Calculated properties

At the revPBE level, a P_{N} center in δ′-niobium nitride in P6_3/mmc (25% P doping) shows a density of states within about 0.4 eV of the Fermi energy of 0.396 states/eV per atom. At the DFT-HSE06 level, stannite Cu2CdSnS4 in I-42m (remark: doubtful) shows a theoretical largest energy gap near the Fermi level of 1.072 eV. In the lab, Cu2CdSnS4 (I-42m) shows a band gap of 1.4 eV (tetragonal). According to vdW-DF-cx, a neutral V_{W} center in 2H-tungsten disulfide in P6_3/mmc (in the tungsten-rich limit, using a cell of 24 atoms) (remark: doubtful: it includes the strain energy of another functional's geometry) has an E_f of 6.32 eV. At the DFT (LDA) level, a 2D sheet of O1-cobalt dioxide in P-3m1 (2L) shows a density of states within about 0.2 eV of the Fermi energy of 0.839 states/eV per atom, an electron spin polarization in an energy window around E_F of -53.99 % and a maximum spin magnetic moment on a single atom of 0.613 Bohr magnetons. According to DFT-PBEsol, a Ti_{V} center in a sheet of VSe2 (vanadium diselenide) (in-plane biaxial strain ε = +1.6%, substitution fraction 1/12) (remark: not the ground state) has a density of states within about 0.4 eV of the Fermi energy of 0.570 states/eV per atom, an electron spin polarization in an energy window around E_F of -0.05 %, a net spin magnetisation per cell of 6.495 Bohr magnetons and a maximum spin magnetic moment on a single atom of 0.687 Bohr magnetons. According to DFT-r2SCAN, a (010)-oriented surface of SrSnS2 in P2_1/c (slab thickness = 11.7 Å) has an ionization potential (IP) of 4.07 eV. At the WC level, a (010)-oriented surface of Ge2N2O in Cmc2_1 (slab thickness = 5.8 Å) shows an EA of 4.98 eV. At the DFT-r2SCAN level, a (010)-oriented surface of ScTaO4 (scandium tantalate) in P-1 (slab thickness = 15.3 Å) shows an EA of 0.84 eV. According to WC, a neutral Al_{Sb} center in a sheet of AlSb (aluminum antimonide) (in the aluminum-rich limit, using a cell of 36 atoms) (remark: doubtful: it includes the strain energy of another functional's geometry) has an E_f of 0.40 eV. According to non-SCC DFTB+LJ (tight binding), a sheet of BN in P-6m2 (1 layer) has an effective mass of electrons of 0.53 m0. According to LAK, a (001)-oriented surface of ordered RuSbTe0.5S0.5 in P2_1 (slab thickness = 12.0 Å) (remark: doubtful) has an E_vac − E_F of 4.08 eV. At the DFT-r2SCAN level, a neutral V_{P} center (site 1 of 2) in ordered AlP0.4As0.6 in R3m (supercell of 40 atoms) (remark: doubtful: the moment doesn't fit the electron count, so bands are partly filled on this k-mesh) shows a net spin magnetisation per cell of 0.778 Bohr magnetons and a maximum spin magnetic moment on a single atom of 0.054 Bohr magnetons. At the DFT-PBEsol level, a 2D sheet of ordered TaVTe0.5Se3.5 shows a nearest-neighbor distance averaged over all atoms of 2.527 Å, a distance between the outermost atomic planes of 3.523 Å, a unit cell dimension a of 6.807 Å, a lattice constant b of 11.81 Å and an average bond length from V to its 6 closest atoms of 2.518 Å. According to DFT (LDA), KFe2As2 in I4/mmm has a net magnetization of 0.32 μB per atom. At the HSE06@PBE level, a 2D sheet of ordered Sn0.5Ge0.5SSe in Pm (1-layer-thick film) (remark: doubtful) shows an EA of 5.57 eV. According to PET-OMat-S+D3(BJ) (machine-learned potential), As4P3I3 in Cm has a compression modulus of 29 GPa. At the DFT-HSE06 level, the (100) surface of rutile TiO2 in P42/mnm (6.9 Å film) shows a theoretical smallest direct gap of 3.682 eV. As measured, bulk TiO2 (rutile, P42/mnm) has a smallest direct gap of 3.2 eV. According to PET-OMat-S (machine-learned potential), Ni3PtGeSi3 in Pm has an atomic volume of 13.3 Å3/atom. According to revPBE, the (11-20) surface of BaCaF4 in R-3m (8.3 Å film) (remark: doubtful) has a theoretical smallest direct gap of 6.303 eV. According to DFT-HSE06, a (110)-oriented surface of rock-salt barium sulfide (slab thickness = 13.7 Å) has a theoretical smallest direct gap of 2.904 eV. Experiment gives bulk BaS (NaCl structure, Fm-3m) a smallest direct gap of 3.94 eV (2 K, at X). At the DFT-PBE level, a (11-20)-oriented surface of wurtzite cadmium sulfide (slab thickness = 8.2 Å) shows a theoretical band gap E_g of 1.91 eV. Experiment gives bulk CdS (hexagonal, P63mc) a band gap of 2.42 eV. According to WC+SOC, a (0001)-oriented surface of hcp silver (slab thickness = 11.8 Å) has a density of states within about 0.2 eV of the Fermi energy of 0.295 states/eV per atom. At the DFT-PBEsol level, a (010)-oriented surface of ordered Ge0.5Si0.5O2 in P2_1/c (slab thickness = 6.5 Å) shows an EA of 5.52 eV. At the DFT-r2SCAN level, a Zn_{Mn} center in NaMnO2 (sodium manganese dioxide) in P2/c (1 in every 8 substituted) (remark: doubtful: it includes the strain energy of another functional's geometry) shows a ΔE_sub of 2.36 eV.